With TASK, we obtain for an As dangling bond (backed by one As, one Ga and one In) with added H near the interface of Al2O3 on As-terminated In0.5Ga0.5As(001) (interface 1 (Al2O3 on the upper As-terminated In0.5Ga0.5As(001) face), 0.9 Å into the In0.5Ga0.5As) (remark: one site in one model; shallow levels aren't counted; a lower structure may be missing; includes a wider rearrangement of the stack; the defect moves or rebonds away from this site) a thermodynamically stable charge state for EF at the In0.5Ga0.5As valence band maximum of 0.00 e and a stable charge state at the CBM of In0.5Ga0.5As of -2 e.